{"formula": "Sr2TiNbO6", "sg": "P4/mmm", "case": "-1.6% biaxial strain in the (110) plane", "xc": "MACE-MPA-0 (machine-learned potential)", "volume [Å3/atom]": 12.7}